Calculated properties

Formula; Case; Functional; Quadrupole coupling eQVzz/h of ²⁵Mg [MHz]; Net spin on the atom (in its Voronoi cell) [electrons]
periclase (magnesium oxide); Sc-on-Mg substitution, charge 0, spin 1/2, about D4h symmetry, nucleus: Mg with 6 O at 2.10 to 2.11 Å, 2.98 Å from the atom with the most spin, mean of 4 alike; DD-PBE0 on HSE06 geometries; 0.91; 0.010